Simulation summary

TiTaAlC (space group P-3m1) was studied in DFT-PBEsol, where its near-Fermi-level density of states (DOS, window half-width ≈ 0.4 eV) equals 0.317 states/eV per atom. W5Mo (space group Cmmm) was studied in DFT-PBE, where its near-Fermi-level density of states (DOS, window half-width ≈ 0.4 eV) equals 0.504 states/eV per atom. Iodine substituting for selenium (I_{Se}) in a sheet of ordered AlSe0.5S0.5 (substitution level 1/9) was studied in TPSS (remark: doubtful), where its workfunction equals 4.16 eV. the (110) orthorhombic SnSSe surface (space group Imma) (10.6 Å thick layer) was studied in DFT-PBEsol, where its CBM depth below vacuum equals 5.30 eV.